Calculated properties

According to HSE06@PBE, the (11-20) surface of In2GaAlN4 (P3m1) (8.4 Å film) has a calculated minimum direct energy gap of 1.754 eV.
In experiments on bulk ZnO (P63mc), the band gap is 3.2 eV (300 K). At the HSE06@PBE level, a (001)-oriented surface of B1 ZnO (10.8 Å film) shows a calculated minimum direct energy gap of 3.405 eV.
At the LAK level, the (11-20) surface of TiSiC2 (R3m) (9.6 Å film) shows a calculated minimum direct energy gap of 1.178 eV.
According to PBE0@PBE, InGa4AlN6 (Cm) has a calculated minimum direct energy gap of 3.562 eV.